{"formula": "InAlO3", "sg": "R32", "xc": "HSE", "calculated Eg [eV]": 3.98}
{"formula": "(11-20)-oriented ordered AlAs0.5Sb0.5 surface", "sg": "P3m1", "case": "8.4 Å slab", "xc": "PET-MAD-S 1.6 (machine-learned potential)", "surface formation energy [J/m2]": 0.59}
{"formula": "Ga4Al2P5As", "sg": "Pmm2", "xc": "GGA-PBEsol", "calculated largest spacing between adjacent energy levels near the Fermi level [eV]": 1.331, "calculated energy gap between occupied and unoccupied states [eV]": 1.331}
{"formula": "(010)-oriented GaAl2P3 surface", "sg": "Imm2", "case": "11.7 Å slab", "xc": "PBE0@PBE", "calculated Eg [eV]": 2.63}
{"formula": "(11-20)-oriented ordered Mg0.5Zn0.5O surface", "sg": "R-3m", "case": "9.1 Å slab", "xc": "GGA-PBE", "VBM depth below vacuum [eV]": 4.87}
{"formula": "PbSiGe2", "sg": "P3m1", "xc": "DFT-LDA", "D(E) averaged from about 0.2 eV below to about 0.2 eV above EF [states/eV per atom]": 0.090}
{"formula": "SiO2", "sg": "P21", "case": "(100) surface, 13.1 Å film", "measured": "SiO2 (phase not stated): mean surface energy = 0.287 J/m² (surface free energy in vacuo)", "xc": "GGA-PBEsol", "surface formation energy [J/m2]": 1.84}
{"formula": "zirconium disulfide", "case": "neutral S antisite on the Zr site (S_Zr) in a sheet, in the zirconium-rich limit, using a cell of 36 atoms", "xc": "r²SCAN", "remark": "doubtful: it includes the strain energy of another functional's geometry", "ΔEf [eV]": 9.67}
{"formula": "antimony selenide", "sg": "Pnma", "case": "sheet, 1-layer-thick film", "measured": "bulk Sb2Se3 (orthorhombic, Pnma): smallest direct gap = 1.17 eV (298 K)", "xc": "HSEsol", "calculated lowest direct bandgap [eV]": 1.339}
{"formula": "MgAlInS4", "sg": "Imma", "xc": "DFT-LDA", "remark": "doubtful: it includes the strain energy of another functional's geometry", "mixing enthalpy with respect to Fd-3m MgIn2S4 and Fd-3m MgAl2S4 [meV/atom]": 14.39}
{"formula": "(110)-oriented ordered Ta0.5Nb0.5Ru surface", "sg": "P4/mmm", "case": "4.3 Å slab", "xc": "r²SCAN", "D(E) averaged from about 0.2 eV below to about 0.2 eV above EF [states/eV per atom]": 0.905}
{"formula": "ordered Mg0.25Zn0.75O", "sg": "Amm2", "case": "substitutional Cu impurity at the Zn site (Cu_Zn) (site 1 of 2), on 1 of 12 sublattice sites", "xc": "GGA-PBE", "substitutional energy [eV]": 2.50}
{"formula": "(110)-oriented anatase-type zirconia surface", "sg": "I41/amd", "case": "5.7 Å slab", "xc": "GGA-PBEsol", "VBM depth below vacuum [eV]": 6.70}
{"formula": "(100)-oriented PtCuAl2 surface", "sg": "P21", "case": "4.7 Å slab", "xc": "GGA-PBEsol", "work function φ [eV]": 4.58}
{"formula": "Sn3SSe5", "sg": "P31m", "case": "neutral H interstitial (H_i), 27-atom supercell, elemental reference states", "xc": "r2SCAN+D3(BJ)", "ΔEf [eV]": 0.58}
{"formula": "TiZrCN", "sg": "P4/mmm", "xc": "r²SCAN", "mean atomic volume [Å^3/atom]": 11.4}